cubic Ge4IrPt3Ti4 (space group #215); HSE06 (remark: doubtful: it includes the strain energy of another functional's geometry); energy relative to the composition-weighted average of TiPtGe and TiIrGe in their F-43m forms: -3.461 meV atom⁻¹